DFT results

When the (01-15) face of Ta2NbC2 (R-3m) is calculated with PET-MAD, on structures that it relaxed and DFT didn't (remark: on (01−15), with the saddle 0.59 eV below the gas), the H2O dissociation barrier starting from the gas-phase molecule, with energies and relaxed structures from a machine-learned interatomic potential is 0.00 eV.
When the (100) face of rock-salt TiN (Fm-3m) is calculated with PET-MAD, on structures that it relaxed and DFT didn't (remark: on (100), with the saddle 0.03 eV below the gas), the H2O dissociation barrier starting from the gas-phase molecule, with energies and relaxed structures from a machine-learned interatomic potential is 0.00 eV.